Computed values

alpha-quartz SiO2 [P3221], Zr on Si's site next to interstitial H, charge -1, atom: Si with 4 O at 1.63 to 1.67 Å and 1 H at 1.74 Å, 1.7 Å from the defect by DFT (r2SCAN) -> Bader charge of Si (ground state) 3.19 e, change in the Bader charge of Si (from the perfect crystal) -0.04 e